Calculated properties

DFT-r2SCAN predicts that TlSe-type InGaTe2 (+3% uniaxial strain along [100], other dimensions held) has an E(ε) − E(0) of 2.649 meV/atom and a longitudinal stress in uniaxial tension (+) or compression (−) of 0.955 GPa.
DFT-PBEsol gives BaZn2Bi2 in I4/mmm, #139 (+1% uniaxial strain along [110]) (remark: doubtful: the k-mesh, or the interpolation on it, may be too coarse) an E(ε) − E(0) of 0.041 meV/atom and a longitudinal stress in uniaxial tension (+) or compression (−) of 0.105 GPa.
DFT-PBEsol predicts that Tl2SnCl6 in Fm-3m, #225 (-1.5% biaxial strain in the (001) plane) has an E(ε) − E(0) of 1.275 meV/atom and a mean in-plane stress (negative in compression) of -0.464 GPa.
DFT-r2SCAN predicts that Hf3ZrO8 in I-42m, #121 (+2% biaxial strain in the (001) plane) has an E(ε) − E(0) of 16.18 meV/atom and a mean in-plane stress (negative in compression) of 11.30 GPa.
DFT-r2SCAN predicts that Sn5STe4 in Imm2, #44 (+3% biaxial strain in the (100) plane, other dimensions held) has an E(ε) − E(0) of 12.27 meV/atom and a mean in-plane stress (negative in compression) of 1.903 GPa.
PET-MAD-S 1.6 (machine-learned potential) predicts that Ni2Si in Pnma, #62 (-2.25% biaxial strain in the (100) plane) has an E(ε) − E(0) of 11.80 meV/atom and a mean in-plane stress (negative in compression) of -7.279 GPa.
MACE-MPA-0 (machine-learned potential) gives WVO4 in I41md, #109 (+1.5% uniaxial strain along [100]) an E(ε) − E(0) of 2.072 meV/atom and a longitudinal stress in uniaxial tension (+) or compression (−) of 3.764 GPa.
PET-OMAD-S (machine-learned potential) predicts that Au2Ag3 in Immm, #71 (+5.4% shear strain between [010] and [100]) has an E(ε) − E(0) of 7.144 meV/atom and a σ_shear of 2.566 GPa.
PET-OMAD-S (machine-learned potential) gives LiN3 in R-3m (+2.25% shear strain between [0001] and [1-100]) an E(ε) − E(0) of -0.275 meV/atom and a σ_shear of -0.435 GPa.
DFT-PBEsol gives Cd4Pd2GaAl in P-6m2, #187 (+1.2% biaxial strain in the (0001) plane) (remark: doubtful) an E(ε) − E(0) of 2.935 meV/atom.
PET-OMat-S (machine-learned potential) gives V6MnCo in Cmmm (+1.5% biaxial strain in the (010) plane) an E(ε) − E(0) of 6.140 meV/atom and a mean in-plane stress (negative in compression) of 5.184 GPa.
MACE-MPA-0 (machine-learned potential) gives Ta2Mn3Al in Cmmm, #65 (-2.4% biaxial strain in the (001) plane) an E(ε) − E(0) of 18.80 meV/atom and a mean in-plane stress (negative in compression) of -9.064 GPa.